Computed values

| formula | method | remark | result |
|---|---|---|---|
| amorphous B40N14H46 (at.%, 1.917 g/cc) | r2SCAN | a learned potential made the glass | static k value 6.00 |
| amorphous 65SiO2·11.7Al2O3·11Y2O3·12.3ZrO2 | r2SCAN with HSE06's shift | a learned potential made the glass | calculated optical band gap (Tauc) 5.85 eV; refractive index n at λ = 633 nm 1.682 |
| amorphous Si70Ca30 oxynitride with 49% N | r2SCAN with HSE06's shift | a learned potential made the glass | calculated optical band gap (Tauc) 5.04 eV; refractive index n at λ = 633 nm 1.815 |
| amorphous Si67B17Al16 oxide | r2SCAN with HSE06's shift | a learned potential made the glass | calculated optical band gap (Tauc) 7.31 eV; refractive index n at λ = 633 nm 1.476 |
| amorphous As50Sb12Sn8Te30 | r2SCAN+rVV10 | a learned potential made the glass | material density 5.546 g cm⁻³; elastic modulus 26.4 GPa; average coordination number 2.82; mean bond distance 2.690 Å; formation energy E_f 0.0588 eV/atom |
| amorphous SiO1.172N0.552 | r2SCAN with HSE06's shift | a learned potential made the glass | calculated optical band gap (Tauc) 5.46 eV; refractive index n at λ = 633 nm 1.664 |
| amorphous Si56Al44 oxide | r2SCAN with HSE06's shift | a learned potential made the glass | calculated optical band gap (Tauc) 6.46 eV; refractive index n at λ = 633 nm 1.535 |
| amorphous Si46Al21Li21B12 oxide | r2SCAN+rVV10 | a learned potential made the glass | material density 2.313 g cm⁻³; elastic modulus 65.4 GPa; ⟨CN_cation⟩ 3.91; mean bond distance 1.713 Å; formation energy E_f -2.90 eV/atom |
| amorphous Sn10Te75Se15 | r2SCAN with HSE06's shift | a learned potential made the glass | refractive index n at λ = 1550 nm 4.815 |
| amorphous 66SiO2·25TiO2·9SrO | r2SCAN | a learned potential made the glass | static k value 6.97 |
| amorphous Ge16Sb9Te25S50 | r2SCAN with HSE06's shift | a learned potential made the glass; this method failed a lab check: Tauc gap, between like materials | calculated optical band gap (Tauc) 1.14 eV |
| amorphous Si0.73B0.27O1.243N0.414 | r2SCAN with HSE06's shift | a learned potential made the glass | calculated optical band gap (Tauc) 5.79 eV; refractive index n at λ = 633 nm 1.589 |
| amorphous 64.2SiO2·18.5B2O3·12.3CaO·4.9La2O3 | r2SCAN | a learned potential made the glass | static k value 5.95 |
| amorphous 69.4SiO2·17.6K2O·12.9MgO | r2SCAN+rVV10 | a learned potential made the glass | material density 2.347 g cm⁻³; elastic modulus 48.3 GPa; ⟨CN_cation⟩ 4.87; mean bond distance 2.186 Å; formation energy E_f -2.85 eV/atom |
| amorphous (ZnO)0.55(SnO2)0.45 | r2SCAN with HSE06's shift | a learned potential made the glass | refractive index n at λ = 633 nm 2.077 |
| amorphous 66.7SiO2·24B2O3·4.7Al2O3·4.7P2O5 | r2SCAN | a learned potential made the glass | static k value 3.97 |
| amorphous Ge38Sb32Te18Se12 | r2SCAN+rVV10 | a learned potential made the glass | material density 5.591 g cm⁻³; elastic modulus 36.1 GPa; average coordination number 3.18; mean bond distance 2.677 Å; formation energy E_f 0.0573 eV/atom |
| amorphous (ZnO)0.53(SnO2)0.47 | r2SCAN with HSE06's shift | a learned potential made the glass | refractive index n at λ = 633 nm 2.074 |
| amorphous 66.7SiO2·26.7B2O3·6.7P2O5 | r2SCAN | a learned potential made the glass | static k value 3.76 |
| amorphous Co70Fe15P15 | r2SCAN | a learned potential made the glass | material density 8.099 g cm⁻³; average coordination number 12.2; mean bond distance 2.505 Å; formation energy E_f -0.0635 eV/atom |
| amorphous 59.3HfO2·34.9TiO2·5.8La2O3 | r2SCAN with HSE06's shift | a learned potential made the glass | calculated optical band gap (Tauc) 4.30 eV |
| amorphous 60SiO2·11.1La2O3·22.2TiO2·6.7SrO | r2SCAN with HSE06's shift | a learned potential made the glass | calculated optical band gap (Tauc) 4.44 eV; refractive index n at λ = 633 nm 1.791 |
| amorphous Ga15As40S45 | r2SCAN+D3 | a learned potential made the glass | energy of formation -0.235 eV/atom |
| amorphous Ta0.38Si0.37Y0.25O1.032N0.688 | r2SCAN | a learned potential made the glass | energy of formation -2.307 eV/atom |
| amorphous Al70Si22Y8 oxide | r2SCAN | a learned potential made the glass | energy of formation -3.128 eV/atom |
| amorphous Si31C69 (2.506 g/cc) | r2SCAN+rVV10 | a learned potential made the glass | elastic modulus 214 GPa; average coordination number 3.48; mean bond distance 1.769 Å; formation energy E_f 0.517 eV/atom; p -1.3 GPa |
| amorphous 58.5TiO2·17La2O3·24.6HfO2 | r2SCAN with HSE06's shift | a learned potential made the glass | calculated optical band gap (Tauc) 4.36 eV; refractive index n at λ = 633 nm 2.220 |
| amorphous Hf0.67Si0.28Al0.05O0.79N0.79 | r2SCAN with HSE06's shift | a learned potential made the glass | calculated optical band gap (Tauc) 3.60 eV; refractive index n at λ = 633 nm 2.258 |
| amorphous Ti39Hf37Zr24 oxide | r2SCAN with HSE06's shift | a learned potential made the glass | calculated optical band gap (Tauc) 4.34 eV; refractive index n at λ = 633 nm 2.214 |
| amorphous 83TiO2·17Bi2O3 | r2SCAN with HSE06's shift | a learned potential made the glass | calculated optical band gap (Tauc) 3.65 eV; refractive index n at λ = 633 nm 2.443 |
| amorphous Ge26Se41S33 | r2SCAN with HSE06's shift | a learned potential made the glass | refractive index n at λ = 1550 nm 2.275 |
| amorphous As50Sn7Te43 | r2SCAN+rVV10 | a learned potential made the glass | material density 5.407 g cm⁻³; elastic modulus 21.1 GPa; average coordination number 2.72; mean bond distance 2.670 Å; formation energy E_f 0.0771 eV/atom |